r2SCAN meta-GGA predicts that orthorhombic Ta₃SnC (Cmcm) has a density of 13.93 g/cm³, an energy above competing phases of 128 meV/atom, a cohesive energy of 7.26 eV/atom and a states at Fermi level of 0.51 per eV per atom.

r2SCAN meta-GGA predicts that BaSi (Cmcm) has a density of 4.34 g/cm³, an energy above competing phases of -30 meV/atom, a cohesive energy of 3.88 eV/atom and a states at Fermi level of 0.24 per eV per atom. When it is measured, the density is 4.433 g/cm³ (X-ray).

r2SCAN meta-GGA gives tetragonal AgCuCdSiSe₄ (I4̄) a density of 5.44 g/cm³, an energy above competing phases of 12 meV/atom and a cohesive energy of 3.28 eV/atom.

r2SCAN meta-GGA predicts that tetragonal YCuSn₂ (P4/nmm) has a density of 7.22 g/cm³, an energy above competing phases of 32 meV/atom, a cohesive energy of 4.11 eV/atom and a states at Fermi level of 0.45 per eV per atom.